Calculated properties

r²SCAN+rVV10 predicts that alpha-hafnium nitride bromide has a ΔEf of -1.93 eV/atom.
r²SCAN+rVV10 gives NdSBr (P21/c) a ΔEf of -2.32 eV/atom.
r²SCAN gives Zr2La2O5Se2 (I4/mmm) a ΔEf of -3.33 eV/atom.
r²SCAN predicts that AgAlCr4S8 (F-43m) has a ΔEf of -1.03 eV/atom.